We ran r2SCAN+rVV10 on the band of the O-H stretch of weakly hydrogen-bonded OH bonded to Si (one mode per cell) at the reacting site before the step O-Ru(C5H5)* + H2O + H2O → O-Ru(OH)* + CpH + H2O (earlier: RuCp2 binds at O-H and loses Cp as CpH) on hydroxylated (101) face of α-cristobalite SiO2 with 4.9 OH nm⁻² present as single silanols (supercell cross-section 1.6 nm²) (remark: such values missed their lab check in r2SCAN+rVV10; rough for a hydrogen-bonded group) and found that its fundamental frequency in the Morse oscillator model is 3484 cm-1. When the band of the N-H stretch of weakly hydrogen-bonded NH bonded to three Al (2 modes per cell) at the reacting site before the step O-H* + MoO2Cl2 → O-MoO2Cl* + HCl on AlN(10-10) surface with each top-layer Al capped by one OH and each top-layer N by one H (supercell cross-section 0.9 nm²) is calculated with r2SCAN+rVV10 (remark: rough for a hydrogen-bonded group), the fundamental frequency in the Morse oscillator model is 3170 cm-1.